An O atom (bonded to 1 In, 1 Ga and 2 Zn; 2.49 Å from the defect) at an O vacancy holding two H (charge 0; as two H on metals; the missing O was bonded to 2 In, 1 Ga and 1 Zn; nearest metals Ga at 1.7 Å, Zn at 2.1 Å, In at 2.5 Å, In at 2.8 Å and Ga at 2.9 Å) in a-InGaZnO4 at a low density of 5.53 g/cm³ was studied in LAK on r2SCAN geometries (remark: such values missed their lab check; a learned potential made the glass), where its ¹⁷O QCC (C_Q) equals 1.48 MHz.